With TASK, we obtain for MgZn4SeTe4 in Imm2 a hole effective mass m_h* harmonically averaged over directions of 0.371 mₑ.